## gas-phase ligand exchange between RhCl(PF3)2 and Si2H6 to form RhH(PF3)2 and SiH3SiH2Cl
r2SCAN-D4//ωB97X-D3(BJ) results
remark: not checked against measurements
enthalpy change of the reaction at 298 K: 21.9 kJ mol⁻¹

## La-substituted SrTiO3 perovskite (2 La replacing Sr, 1 Sr vacancy, 4-f.u. cell), lowest arrangement found, stress-free, space group Amm2
r2SCAN+rVV10 results
remark: not checked against measurements
Δr_max(O) from the ideal site: 0.34 Å

## O vacancy near the interface of m-HfO2(001) on a-SiO2, 1.5 Å into the monoclinic HfO2 from interface 1, total charge 0, reaction: the O vacancy + H2 → 2 H on its cations
HISS + transition-state theory with a kT/h prefactor results
remark: one path at one site in one model; the H2 is bound to the site; not checked against measurements
log10(k_rev/s⁻¹) with zero-point energy correction at 125 °C: -6.8
log10(k_rev/s⁻¹) with zero-point energy correction at 400 °C: 1.5

## amorphous 1:1:2 indium-gallium-zinc oxide, O atom (neighbours Ga at 1.84 Å (which has 4 O), Ga at 1.87 Å (5 O), Zn at 2.02 Å (4 O)), quenched structure 4, no defects, broadening of 1 eV, energy axis shifted so the ZnO peak matches experiment
r2SCAN with a full core hole results
remark: not checked against measurements; a learned potential made the glass
cross section at the 1st of 3 maxima in the O K-edge NEXAFS spectrum: 1.32 Mb
σ_peak (O K-edge, 2nd of 3 peaks): 0.73 Mb
maximum cross-section of the 3rd of 3 peaks in the O K-edge absorption spectrum: 0.54 Mb